PET-OMat-S (machine-learned potential) run on ScInN2 in Pm, +3% uniaxial strain along [100], other dimensions held finished: strain energy E_s = 10.80 meV per atom, σ (uniaxial, tension positive) = 9.149 GPa
optB88-vdW run on hexagonal Li3Sb finished: calculated band gap E_g = 0.63 eV [experiment: band gap = 1.0 eV (α, Na3As type, thermal gap, approximate)]